HSEsol run on AlAgMg₂Se₄ (space group I4̄2m, No. 121), (100) facet, film 8.9 angstroms in thickness finished: electron affinity = 4.50 eV
TASK run on IrTi₆Ge₂ (space group P6̄2m, No. 189), neutral O in an interstitial position (Oᵢ), simulation box of 27 atoms finished: density of states within about 0.4 eV of the Fermi level = 0.782 states/eV per atom
MACE-MPA-0 (machine-learned potential) run on Co₇Ti₆ (space group R3̄m, No. 166) finished: bulk modulus = 165 GPa
optB88-vdW run on Ta3W3Mo2 (space group P-1), neutral Mo-on-Ta antisite (next to 2 Mo and 6 W), 32-atom cell, from the pure elements (remark: doubtful: it includes the strain energy of another functional's geometry) finished: defect formation energy = 0.15 eV
PBEsol run on SnLiBr₃ (space group R3c, No. 161), (112̄0) facet, film 7.2 angstroms in thickness finished: mean distance to the nearest neighbour = 2.573 Å, distance between the film's outermost nuclei = 6.118 Å, shortest distance between two atoms = 2.530 Å
PBEsol+DMFT run on layered perovskite RuSr₂O₄ (space group I4/mmm, No. 139) finished: largest lasting moment of a d shell in the paramagnet = 0.849 μB, largest instantaneous moment of a d shell = 1.735 μB, mass enhancement of the quasiparticles = 1.938
r²SCAN run on Ni₂SiO₄ (space group Fd3̄m, No. 227), Sn substitutional on Ni (SnNi), sublattice concentration 1/8 finished: lattice constant a = 8.196 Å, mean distance from the doped site to its 6 nearest neighbours = 2.301 Å, change in volume per atom = 5.815 %
optPBE-vdW run on BaCa6 (space group R-3), (10-10) surface, 14.2 Å film (remark: doubtful: it includes the strain energy of another functional's geometry) finished: surface energy = 0.51 J/m2
r²SCAN run on Cd₂OSe (space group Cmc2₁, No. 36) finished: density of states within about 0.2 eV of the Fermi level = 0.046 states/eV per atom
SG4 run on Mo₄W₃Ta₂ (space group P3̄m1, No. 164), (112̄0) facet, film 8.9 angstroms in thickness (remark: doubtful: it includes the strain energy of another functional's geometry) finished: surface energy = 3.37 J/m2
MACE-MPA-0 (machine-learned potential) run on AuAg₅Ti₄ (space group Amm2, No. 38) finished: highest zone-centre vibration of the computed cell = 221.9 cm⁻¹
r2SCAN+SOC run on HfTa3C3 (space group R3m) finished: density of states within about 0.4 eV of the Fermi level = 0.362 states/eV per atom